Simulation summary

compound	space group	case	method	remark	first-peak true stress of the perfect crystal in biaxial tension [GPa]	in-plane equibiaxial strain ΔL/L0 at the stress peak [%]
cadmium telluride (CdTe)	F-43m, cubic	(100) biaxial tension, equal in-plane strains, zero out-of-plane normal stress	r²SCAN	not checked against measurements; in r2SCAN an instability sets in before the peak; the crystal gives way abruptly	7.76	26